First-principles data

At the GGA-PBEsol level, Hf4B3C in Pm-3m shows a Poisson's ratio (Hill) of 0.248, a polycrystalline longitudinal sound velocity of 5.506 km/s, a transverse sound velocity vt of the polycrystalline aggregate of 3.187 km/s and an elastic-constant Debye temperature TD of 444.5 K. According to r²SCAN, double perovskite Ba2CdWO6 in Fm-3m has a Poisson's ratio (Hill) of 0.303, a polycrystalline longitudinal sound velocity of 5.361 km/s, a transverse sound velocity vt of the polycrystalline aggregate of 2.850 km/s and an elastic-constant Debye temperature TD of 386.9 K. At the GGA-PBEsol level, intermetallic MoCr4Zn in F-43m shows a Poisson's ratio (Hill) of 0.306, a polycrystalline longitudinal sound velocity of 6.790 km/s, a transverse sound velocity vt of the polycrystalline aggregate of 3.591 km/s and an elastic-constant Debye temperature TD of 516.8 K. According to GGA-PBEsol, quaternary Heusler CrFeCoGe in F-43m has a Poisson's ratio (Hill) of 0.373.